Simulation summary

Within MACE-MPA-0+D3(BJ) (machine-learned potential), InGa2AlO6 (R3, rhombohedral) is found to have a lowest optical-branch frequency at the BZ center (negative for an imaginary mode) of 146.2 cm⁻¹.